compound  space group  case  theory  remark  result
Si2N2O  Cmc21  N on O's site next to interstitial H, charge -1, spin 1/2, about Cs symmetry, nucleus: O with 2 Si at 1.62 to 1.63 Å, 3.81 Å from the atom with the most spin, mean of 2 alike  HSE  this charge is never the stable one  smallest-magnitude principal value of the ¹⁷O hyperfine tensor -10.7 MHz; principal component of A(¹⁷O) with the second-largest magnitude -10.8 MHz; ¹⁷O principal hyperfine coupling constant (largest in magnitude) -11.6 MHz; core contribution to the ¹⁷O Fermi contact term -0.06 MHz
a-HfO2 (6.7 OH/nm²)  -  Cl atom (bonded to Mo, and to Hf of the surface; accepting an H bond from O) of intact adsorbed MoOCl4, coverage 0.84 × 10¹⁴ cm⁻²  r²SCAN+rVV10  one small patch, and a learned potential made the glass; at best metastable, as a reacted form is lower; a bond of the surface opens  length of the Cl–Mo bond 2.57 Å; interatomic distance of the Cl-Hf bond (adsorbate to substrate) 2.86 Å; d(H···A) of the H-bond accepted from O 2.35 Å; z coordinate relative to the highest non-hydrogen atom of the slab without adsorbate -0.9 Å
gas-phase dissociation In(OMe)2⁺ → In(OMe) + OCH3⁺ (rearranged)  -  -  ωB97M-V//ωB97X-D3(BJ)  not checked against measurements  D(0 K) 0.81 eV
the reaction CH3NCH2* + O* → CH3NCH* + OH* on Mo(111)  -  -  r²SCAN+rVV10//rev-vdW-DF2  the same calculation in rev-vdW-DF2 missed its lab check  ETS − EIS, with the reactants adsorbed separately as the initial state 1.09 eV
TiSi  Pnma  free-standing 0.5 nm thick (001) film, 8 atomic layers, both faces Si/Ti-terminated and cut 1.13 Å above the next Si/Ti layer, 300 K, current along [010], by projection on atomic spheres  r²SCAN  -  relative contribution of atomic layer 1 from the top (titanium) to the ballistic conductance 24.3 %; relative contribution of atomic layer 2 from the top (silicon) to the ballistic conductance 1.8 %; relative contribution of atomic layer 3 from the top (silicon) to the ballistic conductance 1.9 %; relative contribution of atomic layer 4 from the top (titanium) to the ballistic conductance 22.0 %
ferrite (elemental iron)  -  P on a lattice site (P_Fe)  RPBE  -  site-projected magnetic moment at the solute, μ_solute 0.0 μ_B; defect-induced magnetic moment change ΔM -0.9 μ_B
amorphous In2O3  -  O atom (neighbours In at 2.02 Å (which has 6 O), In at 2.04 Å (5 O), In at 2.18 Å (6 O); 3.59 Å from the defect) at interstitial H (charge -1; as H on metal; nearest metals In at 1.8 Å, In at 2.2 Å, In at 2.8 Å, In at 3.4 Å and In at 3.5 Å)  LAK ΔSCF on r²SCAN geometries  not checked against measurements; a learned potential made the glass; usually not the lowest form at this charge; without the cell's charged background, about 0.2 eV higher per unit of positive charge  EB(O 1s) − ⟨EB(O 1s, defect-free film)⟩ -0.32 eV
gaseous SeH(tBu)  -  name: (tert-butyl)hydridoselenium  binary-encounter-Bethe (BEB) theory on Hartree-Fock orbitals with an ωB97M-V threshold  not checked against measurements  Maxwellian electron-impact ionization rate coefficient at Te = 2 eV 5.6e-16 m³/s; Maxwellian electron-impact ionization rate coefficient at Te = 3 eV 3.8e-15 m³/s; Maxwellian electron-impact ionization rate coefficient at Te = 5 eV 2.2e-14 m³/s; Maxwellian electron-impact ionization rate coefficient at Te = 10 eV 1.1e-13 m³/s